Computed values

crystal, space group, system, experiment, method, remark, result
Cu3BiTe4, #215, -, -, r2SCAN+rVV10, -, DOS near EF (about ±0.2 eV) 0.563 states/eV per atom
MoTaSnS6, Cm, -, -, HSE06, -, DOS near EF (about ±0.2 eV) 0.211 states/eV per atom
ZrPtSSe3, #8, -, -, r2SCAN+D3(BJ), -, CBM effective mass 0.50 mₑ
LaYAl2O6, #51, Pmma order with 33% unlike pairs, -, LDA, doubtful: it includes the strain energy of another functional's geometry, enthalpy of formation -3.66 eV/atom
Ba2RuZnO6, Fm-3m, -, -, r2SCAN, not the ground state, atomic volume 13.1 Å^3/atom
Rh3AgCu2Al2, #47, +0.8% uniaxial strain along [010], -, r2SCAN, -, maximum distance from Rh to its first-shell neighbors 2.645 Å; ⟨ε⊥⟩ -0.220 %
manganese diboride, #191, -, formation enthalpy = -94.14 kJ/mol (298 K), PBEsol, -, enthalpy of formation -0.35 eV/atom
Mn2ZrCSi, Cmcm, no spin, -, r2SCAN, doubtful, b lattice parameter 10.24 Å